DFT results

HSE06 run on Sn₂BiTaO₆ (R3), gallium incorporated on the tin sublattice (site 2 of 2), 1 in every 8 substituted (remark: doubtful: it includes the strain energy of another functional's geometry) finished: substitutional energy = 0.65 eV
HSE06 run on (112̄0) Ta₂WN₃ surface (P6̄m2), 7.3-Å-thick slab finished: workfunction = 4.80 eV